Calculated properties

At the r2SCAN-D4/SMD//B3LYP-D4 level, aqueous HF2⁻ attack on the Sn-O bond joining Sn(CH3)2(OH) and OSn(OH)2CH3 in a tin-oxo resist cluster model (1 M etchant, 3 more waters treated explicitly, bond from the metal to the incoming group forms first) (remark: this method missed its lab check; the metal has fewer neighbors than in many solids, so may react far more easily than its film; the metal may hold too few waters; ωB97M-V's barriers on metals are below measured ones; forms with a further bridge, which can be much lower, were left out) shows a Gibbs free energy barrier at 25 °C (largest rise from the reactants or any preceding minimum) of 37.9 kJ/mol and a base-10 logarithm of the per-bond Eyring rate in s⁻¹ at 25 °C and an etchant concentration of 1 mol L⁻¹ of 6.2.
According to PBE0-D3(BJ)/SMD//B3LYP-D4, Si-Si scission by F⁻(aq) (Si model cluster: Si(OH)3-SiF3) (3 extra explicit H2O, [etchant] = 1 M, associative pathway) (remark: this method missed its lab check) has a Gibbs free energy barrier at 25 °C (largest rise from the reactants or any preceding minimum) of 29.4 kJ/mol and a base-10 logarithm of the per-bond Eyring rate in s⁻¹ at 25 °C and an etchant concentration of 1 mol L⁻¹ of 7.6.
According to r2SCAN-D4/SMD//B3LYP-D4, the HF-mediated cleavage, with HCl, of the Si–O bond in the SiO_xN_y cluster Si(NH2)(OH)2–OSiH3 in aqueous solution (extra explicit H2O: 3, etchant: 1 mol/L, preassociated, mechanism: associative, path: alternative to lowest found) (remark: this method missed its lab check; rough, as a constrained structure stands in for a saddle) has a Gibbs free energy barrier at 25 °C (largest rise from the reactants or any preceding minimum) of 42.2 kJ/mol.
According to LC-ωPBE-D3(BJ)/SMD//B3LYP-D4, the aqueous cleavage of the Si-O bond of Si(OH)3-OGa(OH)2(H2O) (a cluster model of a silicate of Ga) by HF2⁻ (3 further explicit waters, etchant at 1 mol/L, a second alternative to the lowest path found, associative path) (remark: this method missed its lab check; the metal has fewer neighbors than in many solids, so may react far more easily than its film; the metal may hold too few waters; forms with a further bridge, which can be much lower, were left out) has a Gibbs free energy barrier at 25 °C (largest rise from the reactants or any preceding minimum) of 53.1 kJ/mol.
At the r2SCAN-D4/SMD//B3LYP-D4 level, the aqueous cleavage of the Si-H bond of SiH2(NH2)-H (a cluster model of hydrogen-rich nitride or polysilazane) by HF (associative pathway, second alternative to the lowest one located, 3 additional explicit waters, etchant concentration 1 mol/L) (remark: this method missed its lab check) shows a Gibbs free energy barrier at 25 °C (largest rise from the reactants or any preceding minimum) of 101.1 kJ/mol.
At the ωB97M-V/C-PCM//B3LYP-D4 level, Si–Ge bond scission in aqueous Si(OH)3-GeH3, a molecular model of SiGe, by H2O with the aid of NH3 (plus 3 explicit H2O, etchant conc. 1 M, proceeding associatively on a path other than the lowest found) (remark: this method missed its lab check; ωB97M-V's barriers for Ge and SiGe are far above those from measured etch rates) shows a Gibbs free energy barrier at 25 °C (largest rise from the reactants or any preceding minimum) of 66.8 kJ/mol.
At the ωB97M-V/C-PCM//B3LYP-D4 level, the wet chemical oxidation of the Si-Si bond of SiH(SiH3)2-SiH3 (Si cluster model) with aqueous H2O2 (1 explicit waters beyond the reactants, c(etchant) = 1 mol/L, multistep oxidation) (remark: this method missed its lab check) shows a Gibbs free energy barrier at 25 °C (largest rise from the reactants or any preceding minimum) of 151.2 kJ/mol and a base-10 logarithm of the per-bond Eyring rate in s⁻¹ at 25 °C and an etchant concentration of 1 mol L⁻¹ of -13.7.
According to ωB97M-V/SMD//B3LYP-D4, cleavage of the Si–C bond in Si(OSiH3)2(OH)-CH3, a molecular model of low-k organosilicate glass, by aqueous H3PO4 (plus 3 explicit H2O, etchant conc. 1 M, proceeding associatively on a path other than the lowest found) (remark: this method missed its lab check) has a Gibbs free energy barrier at 25 °C (largest rise from the reactants or any preceding minimum) of 194.1 kJ/mol.